DFT results

Within PET-MAD-S 1.6 (machine-learned potential), CuZn8 in I4/mmm (remark: without LO-TO splitting) is found to have a highest phonon wavenumber at q = 0 (without LO–TO splitting) of 172 cm-1.

AuInTe<sub>3</sub>Zr in Cmcm, no. 63 was studied in PET-OMat-S (machine-learned potential) (remark: without LO-TO splitting), where its highest phonon wavenumber at q = 0 (without LO–TO splitting) equals 179 cm-1.

Within MACE-MPA-0 (machine-learned potential), Al<sub>4</sub>Ru<sub>5</sub>W in P4/mmm, no. 123 (remark: without LO-TO splitting) is found to have a highest phonon wavenumber at q = 0 (without LO–TO splitting) of 327 cm-1.

Within DFT-PBEsol, Ba<sub>2</sub>H<sub>2</sub>Se in P-3m1, no. 164 (remark: without LO-TO splitting) is found to have a highest phonon wavenumber at q = 0 (without LO–TO splitting) of 737 cm-1.

Within DFT-r2SCAN, CCrGaNb in P6<sub>3</sub>mc, no. 186 (remark: without LO-TO splitting) is found to have a highest phonon wavenumber at q = 0 (without LO–TO splitting) of 644 cm-1.

Within PET-MAD-S 1.6 (machine-learned potential), Au5Ag4Al in P4/mmm (remark: without LO-TO splitting) is found to have a highest phonon wavenumber at q = 0 (without LO–TO splitting) of 270 cm-1.

Within DFT-PBEsol, Bi<sub>2</sub>HfMgPt<sub>2</sub> in I-42d, no. 122 (remark: without LO-TO splitting) is found to have a highest phonon wavenumber at q = 0 (without LO–TO splitting) of 222 cm-1.

Within DFT-r2SCAN, Ga<sub>2</sub>Sr<sub>2</sub>Zn in C2/m, no. 12 (remark: without LO-TO splitting) is found to have a highest phonon wavenumber at q = 0 (without LO–TO splitting) of 180 cm-1.

Rh2Pt5 in C2/m was studied in PET-OMat-S (machine-learned potential) (remark: without LO-TO splitting), where its highest phonon wavenumber at q = 0 (without LO–TO splitting) equals 190 cm-1.

Within PET-OMAD-S (machine-learned potential), Al<sub>3</sub>CuIr<sub>2</sub>Ru<sub>2</sub> in R-3m, no. 166 (remark: without LO-TO splitting) is found to have a highest phonon wavenumber at q = 0 (without LO–TO splitting) of 349 cm-1.

GeMn<sub>3</sub>Sc<sub>2</sub> in P6<sub>3</sub>/mmc, no. 194 was studied in DFT-PBEsol (remark: without LO-TO splitting), where its highest phonon wavenumber at q = 0 (without LO–TO splitting) equals 327 cm-1.

KO<sub>6</sub>Pb<sub>2</sub>Ru in P2<sub>1</sub>/c, no. 14 was studied in MACE-MPA-0 (machine-learned potential) (remark: doubtful; without LO-TO splitting), where its highest phonon wavenumber at q = 0 (without LO–TO splitting) equals 555 cm-1.